Calculations on orthorhombic LuCo3O6 (Cmcm) (temperature: 300) with Boltzmann equation in PET-MAD, on a structure that the potential relaxed and DFT didn't yield a mean LTC at 300 K (phonon Boltzmann equation, machine-learned force field) of 31.27 W/m-K, a κL along the highest-κL direction (BTE, MLIP, 300 K) of 43.55 W/m-K, a LTC in the most thermally resistive direction at 300 K from the phonon Boltzmann equation with MLIP force constants of 12.83 W/m-K, a ratio of maximum to minimum directional lattice thermal conductivity at 300 K from the Boltzmann transport equation with a machine learning interatomic potential of 3.39, an average isotopically pure lattice thermal conductivity at 300 K (BTE, machine-learning potential) of 31.30 W/m-K and a MLIP-BTE average phonon linewidth normalized by frequency at 300 K of 0.6 %.
Calculations on tetragonal thorium oxide selenide (ThOSe) (P4/nmm) (temperature: 300) with Boltzmann equation in PET-MAD, on a structure that the potential relaxed and DFT didn't yield a mean LTC at 300 K (phonon Boltzmann equation, machine-learned force field) of 6.97 W/m-K, a κL along the highest-κL direction (BTE, MLIP, 300 K) of 9.01 W/m-K, a LTC in the most thermally resistive direction at 300 K from the phonon Boltzmann equation with MLIP force constants of 2.91 W/m-K, a ratio of maximum to minimum directional lattice thermal conductivity at 300 K from the Boltzmann transport equation with a machine learning interatomic potential of 3.09, an average isotopically pure lattice thermal conductivity at 300 K (BTE, machine-learning potential) of 7.18 W/m-K and a MLIP-BTE average phonon linewidth normalized by frequency at 300 K of 0.9 %.